First-principles data

According to GGA-PBEsol, Cu2SSnTe2 (Imm2) has a density of 5.90 g/cm³ and a states at Fermi level of 0.19 per eV per atom.
At the r²SCAN level, Al6TaTi (P4/mmm) shows a density of 5.18 g/cm³, an energy above competing phases of 2 meV/atom, a cohesive energy of 4.68 eV/atom and a states at Fermi level of 0.25 per eV per atom.